Computed values

wurtzite GaN, Va$_\text{Ga}$–Va$_\text{N}$ center, charge -1, spin 1/2, about C1 symmetry, nucleus: Ga with 4 N at 1.95 Å, 3.49 Å from the atom with the most spin; HSE06 (remark: the isotropic part lacks core polarization); gallium-69 contact hyperfine constant -7.43 MHz; axial hyperfine coupling constant b of ⁶⁹Ga (with A∥ = a + 2b) 0.47 MHz
gas-phase reaction [ZnHF]2 → 2 ZnHF; PBE0-D3(BJ) (remark: not checked against measurements); enthalpy of dissociation at 298 K 117.8 kJ mol⁻¹; reaction entropy at 298 K and 1 bar 135 J/(mol K)